First-principles data

crystal, space group, system, method, remark, result
low-density a-InGaZnO4 model with ρ = 5.53 g·cm⁻³, -, "Ga atom (bonded to 4 O; 3.55 Å from the defect) at interstitial H (charge -1; as H on metal; nearest metals In at 1.8 Å, In at 2.1 Å, Zn at 2.9 Å, In at 3.4 Å and In at 3.5 Å)", HSE06 on r2SCAN geometries, such values missed their lab check; a learned potential made the glass; usually not the lowest form at this charge, quadrupole coupling C_Q of ⁷¹Ga -9.4 MHz
hexagonal La2O3, P-3m1, "Bi on La's site, in its lowest form at each charge", DD-r2SCAN, not checked against measurements, lowest principal value of the elastic dipole (positive if it expands the crystal) (charge 0) -0.8 eV; middle principal value of the elastic dipole (positive if it expands the crystal) (charge 0) -0.8 eV; highest principal value of the elastic dipole (positive if it expands the crystal) (charge 0) 0.1 eV
the reaction Ru(cod)(CO)3* → Ru(cod)(CO)2* + CO* on Ru(0001), -, "cod: 1,5-cyclooctadiene", harmonic transition-state theory on r2SCAN+rVV10//rev-vdW-DF2, the same calculation in rev-vdW-DF2 missed its lab check on barriers; the saddle is mainly another motion than the bond's breaking, "log10 of the backward rate constant in s⁻¹ (300 °C, per site at unit coverages) 7.8; log10 of the reaction probability per collision from the gas (300 °C) 0.0"
tetragonal PbTiO3, P4mm, "interstitial Ru atom (Ru_i), with the pure elements as reservoirs", r2SCAN with HSE06 band edges, a lower state may be missing; not checked against measurements, formation energy with Fermi level in mid gap 2.94 eV; most stable charge with Fermi level in mid gap 1 e